Calculated properties

Mg₃Al₄ [C2/m], biaxially strained by +2% in the (001) plane, cell otherwise fixed; rev-vdW-DF2; Fermi-level density of states 0.395 states/eV per atom
NiPdSi₂ [P2₁], at 8 gigapascals; r2SCAN+rVV10; Fermi-level density of states 0.228 states/eV per atom
CoNiGeSi [P2₁], (100) plane strained biaxially by -1%; DFT (PBEsol); Fermi-level density of states 0.455 states/eV per atom; strain-induced change in total energy 2.096 meV per atom; ⟨σ∥⟩ (tension positive) -2.878 GPa
PbSc2SnO6 [P4/mmm], on the lattice of PbTi2SnO6; DFT (PBEsol); Fermi-level density of states 0.506 states/eV per atom
HfTiN2 [P4/mmm]; DFT (PBEsol); Fermi-level density of states 0.394 states/eV per atom; ⟨vF⟩ 7.684 10⁵ m/s; Hill shear modulus 180.2 GPa; aggregate Young's modulus Y (VRH) 446.5 GPa; elastic tensor component C11 517.0 GPa; elastic tensor component C12 211.5 GPa
TaZrSi₂ [R3̄m], (0001) plane strained biaxially by +2%; WC; Fermi-level density of states 0.554 states/eV per atom; ⟨σ∥⟩ (tension positive) 2.178 GPa
TlAuNP [R3m], at 3 gigapascals; DFT (PBEsol); Fermi-level density of states 0.570 states/eV per atom; ⟨vF⟩ 5.678 10⁵ m/s
Ba₂HgFeS₄ [P4/mmm], (110) plane strained biaxially by -1%; DFT (PBEsol); Fermi-level density of states 0.305 states/eV per atom; electron spin polarization in an energy window around EF -74.30 %; maximum local spin moment 2.695 Bohr magnetons; strain-induced change in total energy 1.341 meV per atom; ⟨σ∥⟩ (tension positive) -0.768 GPa
VSSe [P3m1]; DFT (r2SCAN) (remark: doubtful); Fermi-level density of states 0.321 states/eV per atom; maximum local spin moment 1.029 Bohr magnetons
rutile NbO2 [P42/mnm]; DFT (PBEsol); Fermi-level density of states 0.516 states/eV per atom
TaCoAl₂ [I4̄m2]; vdW-DF-C09; Fermi-level density of states 0.612 states/eV per atom; ⟨vF⟩ 3.177 10⁵ m/s
delta-tantalum(III) nitride [Fm3̄m]; DFT (PBEsol); Fermi-level density of states 0.409 states/eV per atom; ⟨vF⟩ 9.602 10⁵ m/s
FeCoZnSi [F4̄3m]; BLYP; Fermi-level density of states 1.304 states/eV per atom; ⟨vF⟩ 1.924 10⁵ m/s; electron spin polarization in an energy window around EF -71.25 %; maximum local spin moment 2.521 Bohr magnetons
Pb₂MgH₆ [I4/mmm]; DFT (LDA); Fermi-level density of states 0.089 states/eV per atom
SnGe [P6₃mc], at 0.5 gigapascals; DFT (r2SCAN); Fermi-level density of states 0.008 states/eV per atom
L12 Pt₃In [Pm3̄m], (111) plane strained biaxially by +0.8%; DFT (PBEsol); Fermi-level density of states 0.811 states/eV per atom; ⟨vF⟩ 3.847 10⁵ m/s; strain-induced change in total energy 2.135 meV per atom; ⟨σ∥⟩ (tension positive) 2.714 GPa
Ti₄Al₂CN [P3̄m1]; DFT (LDA); Fermi-level density of states 0.498 states/eV per atom
CaF2-type nickel disilicide, (111) plane strained biaxially by +3%; DFT (r2SCAN); Fermi-level density of states 0.288 states/eV per atom; ⟨vF⟩ 6.570 10⁵ m/s; ⟨σ∥⟩ (tension positive) 8.233 GPa
cubic zirconium(III) nitride; PW91+SOC; Fermi-level density of states 0.342 states/eV per atom; ⟨vF⟩ 9.990 10⁵ m/s
V₄In₂BO [P3̄m1]; AM05; Fermi-level density of states 0.720 states/eV per atom
lonsdaleite-type elemental tin; DFT (LDA); Fermi-level density of states 0.023 states/eV per atom
AuHgGe₈ [C222]; DFT (PBEsol) (remark: doubtful); Fermi-level density of states 0.335 states/eV per atom
gamma′-Fe₄C [Pm3̄m]; DFT (LDA); Fermi-level density of states 1.252 states/eV per atom; electron spin polarization in an energy window around EF -77.18 %; maximum local spin moment 2.971 Bohr magnetons
cobalt monotelluride [P6₃/mmc]; DFT (PBEsol); Fermi-level density of states 0.727 states/eV per atom; ⟨vF⟩ 3.888 10⁵ m/s
ScCd₃Ag₄ [Im3̄m]; DFT (PBE); Fermi-level density of states 0.509 states/eV per atom
RuNiGa₂ [P4/mmm], shear strain of +1.5% between the [100] and [001] directions; revPBE; Fermi-level density of states 0.358 states/eV per atom; ⟨vF⟩ 5.327 10⁵ m/s; strain-induced change in total energy 0.864 meV per atom; shear stress component 1.296 GPa
LiAuSb [F-43m], -1.5% uniaxial strain along [110]; DFT (r2SCAN); Fermi-level density of states 0.406 states/eV per atom; ⟨vF⟩ 8.320 10⁵ m/s; strain-induced change in total energy 0.214 meV per atom; axial stress under uniaxial loading (tensile positive) -0.177 GPa
PtNiSi₂ [Pmc2₁]; WC; Fermi-level density of states 0.247 states/eV per atom
Mo₂CoCu [Pmm2], at 8 gigapascals; revTPSS; Fermi-level density of states 0.861 states/eV per atom; ⟨vF⟩ 3.210 10⁵ m/s
PbGe₉ [C2]; PW91; Fermi-level density of states 0.358 states/eV per atom
Ni₂Ag₃Cu₂Ga [Pmmm], (001) plane strained biaxially by -1%; DFT (PBE); Fermi-level density of states 0.306 states/eV per atom; strain-induced change in total energy 1.001 meV per atom
TiPTe₃, 2D form; DFT (LDA) (remark: doubtful); Fermi-level density of states 0.903 states/eV per atom; electron spin polarization in an energy window around EF 27.08 %; maximum local spin moment 0.449 Bohr magnetons